Calculated properties

We ran DD-PBE0 on HSE06 geometries on a substitutional platinum dopant complexed with a substitutional arsenic dopant (Pt(Si)–As(Si)) in Si (charge -1, spin 1, about C3v symmetry, nucleus: Si with 4 Si at 2.35 to 2.36 Å, 5.99 Å from the atom with the most spin, mean of 3 alike) (remark: the ground state is unsure; sensitive to the k-mesh; rough, as it's sensitive to the k-mesh; the isotropic part lacks core polarization) and found that its Si-29 contact hyperfine constant is -5.25 MHz and its anisotropic ²⁹Si hyperfine constant b (A∥ = a + 2b) is -0.91 MHz.